First-principles data

Q: What does GGA-PBEsol give for HfSb$_2$ (I4/mcm) (remark: doubtful)?
A: The c-axis unscreened plasma energy is 1.760 eV and the c-axis resistivity scaling figure of merit (ρ$_{0λ}$) is 63.27 10⁻¹⁶ Ω m².

Q: What does r²SCAN give for HfAl$_2$Si (I$\bar{4}$m2) (remark: doubtful)?
A: The c-axis unscreened plasma energy is 2.941 eV.

Task: estimate the GGA-PBEsol result for AlB2-type TiB$_2$ (remark: doubtful).
Answer: c-axis unscreened plasma energy 3.364 eV